## CaPb3S4 [Cmmm]
r2SCAN+rVV10 shifted to the HSE06 gap results
n(0): 3.20
optical dielectric constant: 10.3
index of refraction at 589 nm: 3.73
birefringence Δn at long wavelengths: 0.046
Δn at 589 nm: 0.114
E_onset (direct absorption, α = 1/μm): 1.35 eV

## Ra2MnGe2O7 [P-421m]
r2SCAN+U results
electron occupation of the 2p subshell per oxygen atom: 5.2
occupied O 2p band centre relative to the VBM: -3.06 eV

## La3Mg3IrPt2 [P-62m]
DFT-r2SCAN results
formation energy from the elements: -0.8 eV per atom

## Tl2BiSbTe4 [P2/m]
DFT-HSE06 results
calculated VBM–CBM gap: 0.5 eV

## RbAgPaTe3 [P21/m]
DFT-HSE06 results
calculated VBM–CBM gap: 1.4 eV

## RhPdInSn [F-43m]
DFT-r2SCAN results
calculated E_g^SOC: 0.00 eV

## ReClF3 [P-1]
r2SCAN+rVV10 results
zz component of the Re electric-field-gradient tensor in its principal axis system: 25.2 ×10²¹ V/m²
quadrupole asymmetry parameter for rhenium: 0.93
modulus of the rhenium nuclear quadrupole coupling e²Qq/h: 1181 MHz
highest-frequency Re NQR line: 316 MHz
zz component of the Cl electric-field-gradient tensor in its principal axis system: 12.1 ×10²¹ V/m²
quadrupole asymmetry parameter for chlorine: 0.89

## Pd4Pt2Au3 [C2/m]
DFT-r2SCAN results
interband imaginary permittivity ε″ at 0.5 eV: 115
interband imaginary permittivity ε″ at 0.75 eV: 79
interband imaginary permittivity ε″ at 1 eV: 49
interband imaginary permittivity ε″ at 1.25 eV: 35
interband imaginary permittivity ε″ at 1.5 eV: 27
interband imaginary permittivity ε″ at 2 eV: 18

## SbSe2 [R-3m]
r2SCAN+rVV10 results
density of states at the Fermi level with spin-orbit coupling: 0.63 per eV per atom

## MgFeVMo3O14 [P21]
r2SCAN+U results
formation energy from the elements: -2.1 eV per atom

## Ba2AgZn [P4/mmm]
DFT-r2SCAN results
zz component of the Zn electric-field-gradient tensor in its principal axis system: -0.62 ×10²¹ V/m²
quadrupole asymmetry parameter for zinc: 0.00
modulus of the zinc nuclear quadrupole coupling e²Qq/h: 1.84 MHz
highest-frequency Zn NQR line: 0.551 MHz

## BaMgPdGa2 [Imm2]
DFT-r2SCAN results
interband imaginary permittivity ε″ at 0.5 eV: 39
interband imaginary permittivity ε″ at 0.75 eV: 39
interband imaginary permittivity ε″ at 1 eV: 38
interband imaginary permittivity ε″ at 1.25 eV: 30
interband imaginary permittivity ε″ at 1.5 eV: 24
interband imaginary permittivity ε″ at 2 eV: 25